Computed values

[PBE] RbSrLaTeO6 (space group F-43m), at 1.5 GPa: V/N = 16 A^3/atom
[PBE] gamma-Fe2SiO4 (space group Fd-3m), +1.5% equibiaxial strain in (001): magnetization M = 1.1 μB/atom
[vdW-DF-cx] MoCrTe4 (space group P-6m2): magnetization M = 0.3 μB/atom
[AM05] FeAs (space group Fm-3m) (remark: not the ground state): density of states N(E) averaged over approximately EF ± 0.2 eV = 1.552 states/eV per atom, average Fermi velocity = 2.858 10⁵ m/s, spin polarisation in the vicinity of the Fermi level = -64.61 %, largest atomic spin magnetic moment = 2.200 μB; vs experimental value: FeAs (MnP type): ordered moment 0.5 μB (for Fe, helical magnetic structure)
[AM05] Ga5AlN6 (space group P3m1): theoretical direct band gap = 2.147 eV
[PBE+D3(BJ)] Pt3SSe3Te2 (space group P3m1), +1% equibiaxial strain in (0001): V/N = 21 A^3/atom
[r2SCAN] TiMoRu2 (space group P4/mmm) (remark: without LO-TO splitting): highest Γ-point phonon frequency = 287 cm^-1
[r²SCAN+rVV10] BeBrCl (space group Pbam), uniaxially strained by -3% along [001], zero transverse strain: harmonic mean of the directional hole effective masses = 2.058 m0, strain energy = 4.730 meV/atom, uniaxial tensile stress (negative in compression) = -1.913 GPa
[GFN1-xTB (tight binding)] ordered TiSe0.25S1.75, two-dimensional structure, ε = +1.5% along the shortest lattice translation, zero transverse strain (remark: doubtful: the cells may differ in a second way, such as a distortion that only some of them made, so their differences needn't come from the stated change): strain energy = 1.245 meV/atom, uniaxial stress (tension positive) = 0.767 N/m
[WC] Zr2Fe3Ge (space group P63/mmc), +3% [0001] uniaxial strain: density of states N(E) averaged over approximately EF ± 0.4 eV = 0.658 states/eV per atom, spin polarisation in the vicinity of the Fermi level = -5.74 %, largest atomic spin magnetic moment = 1.745 μB
[PBE+D3] In4AlAs5 (space group I-4m2), -2.4% uniaxial strain along [100]: V/N = 28 A^3/atom
[MACE-MPA-0 (machine-learned potential)] ScGaAl2O6 (space group R3): polycrystalline shear modulus in the Voigt-Reuss-Hill approximation = 102.2 GPa, E_Hill = 260.6 GPa, elastic tensor component C11 = 377.8 GPa, elastic tensor component C12 = 160.9 GPa, elastic tensor component C13 = 102.7 GPa, elastic tensor component C33 = 285.7 GPa